hydroxylated β-Ga₂O₃(010) (5.8 terminal OH/nm², 5.8 bridging OH/nm²), surface Ga atom (bonded to 5 O, and to O of the adsorbate; 1.8 Å below the adsorbate-free surface's top heavy atom) beside the adsorbed product of the step O-GaMe2* + N2O → O-GaMe(OMe)* + N2 (earlier: GaMe3 binds at O-H and loses Me as CH4), coverage 0.73 × 10¹⁴ cm⁻² by HSE06 ΔSCF on r2SCAN+rVV10 geometries (remark: its lab check passed, but had no case like this; the product may have lower forms) → Ga 2p3/2 CLS relative to the substrate component -0.15 eV